vanadium gold sulfide (V$_2$AuS$_4$) (Imm2, orthorhombic)
functional: HSE06
density of states within about 0.2 eV of the Fermi energy: 0.487 states/eV per atom